Calculated properties

| compound | case | method | remark | log₁₀ of the rate of crossing the barrier from the gas, per free site, in s⁻¹, at p = 1 Torr and T = 200 °C | log₁₀ of the rate of crossing the barrier from the gas, per free site, in s⁻¹, at p = 1 Torr and T = 300 °C | log₁₀ of the rate of crossing the barrier from the gas, per free site, in s⁻¹, at p = 1 Torr and T = 400 °C | common logarithm of the rate constant in s⁻¹ for the adsorbed reactant to cross the barrier at 100 °C | common logarithm of the rate constant in s⁻¹ for the adsorbed reactant to cross the barrier at 200 °C | common logarithm of the rate constant in s⁻¹ for the adsorbed reactant to cross the barrier at 300 °C |
|---|---|---|---|---|---|---|---|---|---|
| α-cristobalite SiO2(101) with single silanols (one OH per surface Si) at 4.9 per nm² | reaction O-VCl3* + H2O → O-VCl2(OH)* + HCl (co-reactant's ligand exchange; following O-H* + VCl4 → O-VCl3* + HCl; the grafted V is bonded to one O and one OH of the surface), 1.63 nm² cell | transition-state theory on HSE06-D3(BJ)//r²SCAN+rVV10 | r2SCAN+rVV10 missed its lab check on barriers; the products lie above the transition state | 4.8 | 4.2 | 3.9 | 3.5 | 5.3 | 6.6 |